{"formula": "tetragonal yttrium diselenide", "sg": "P4/nmm", "xc": "r²SCAN", "energy of formation [eV per atom]": -1.79}